First-principles data

formula	symmetry	method	result
MgNi4Au	F-43m	DFT (r2SCAN)	Vzz at the Mg nucleus 0.00 ×10²¹ V/m²; Vzz at the Ni nucleus 1.13 ×10²¹ V/m²; electric field gradient asymmetry η at the nickel nucleus 0.00; magnitude of the Ni quadrupole coupling constant 4.43 MHz; max. NQR freq. (Ni) 2.22 MHz; Vzz at the Au nucleus 0.00 ×10²¹ V/m²
CeH2Cl6	C2/c	r²SCAN+rVV10	Vzz at the Ce nucleus -9.03 ×10²¹ V/m²; electric field gradient asymmetry η at the cerium nucleus 0.31; Vzz at the H nucleus 2.42 ×10²¹ V/m²; electric field gradient asymmetry η at the hydrogen nucleus 0.01; magnitude of the H quadrupole coupling constant 0.167 MHz; max. NQR freq. (H) 0.126 MHz
YPd6P4	P-6m2	DFT (r2SCAN)	Vzz at the Y nucleus -3.75 ×10²¹ V/m²; electric field gradient asymmetry η at the yttrium nucleus 0.00
ScZr3Zn8	R3m	DFT (r2SCAN)	Vzz at the Sc nucleus 0.00 ×10²¹ V/m²
NaHgPaCl6	P-31c	r²SCAN+rVV10	Vzz at the Cl nucleus 3.64 ×10²¹ V/m²; electric field gradient asymmetry η at the chlorine nucleus 0.58; magnitude of the Cl quadrupole coupling constant 7.20 MHz; max. NQR freq. (Cl) 3.80 MHz
La2Nb2N5	C2/m	DFT (r2SCAN)	Vzz at the La nucleus 18.8 ×10²¹ V/m²; electric field gradient asymmetry η at the lanthanum nucleus 0.38; magnitude of the La quadrupole coupling constant 93.7 MHz; max. NQR freq. (La) 19.8 MHz; Vzz at the Nb nucleus 12.9 ×10²¹ V/m²; electric field gradient asymmetry η at the niobium nucleus 0.36
Rb2KHoF6	P2_1/c	DFT (r2SCAN)	Vzz at the Rb nucleus -2.55 ×10²¹ V/m²; electric field gradient asymmetry η at the rubidium nucleus 0.24; magnitude of the Rb quadrupole coupling constant 8.23 MHz; max. NQR freq. (Rb) 4.16 MHz; Vzz at the K nucleus -0.57 ×10²¹ V/m²; electric field gradient asymmetry η at the potassium nucleus 0.64
Mg(BC4N4)2·2H2O	I-42d	r²SCAN+rVV10	Vzz at the Mg nucleus -1.32 ×10²¹ V/m²; electric field gradient asymmetry η at the magnesium nucleus 0.00; magnitude of the Mg quadrupole coupling constant 6.37 MHz; max. NQR freq. (Mg) 1.91 MHz; Vzz at the B nucleus 0.149 ×10²¹ V/m²; electric field gradient asymmetry η at the boron nucleus 0.81